First-principles data

Crystal; Symmetry; Case; Theory; Result
SrCaRuH6; F-43m; -; WC; computed band gap 2.29 eV
La2Cu3Si; P63/mmc; neutral V_Si, 36-atom supercell, elemental reference states; PET-OMat-S (machine-learned potential); formation energy 2.20 eV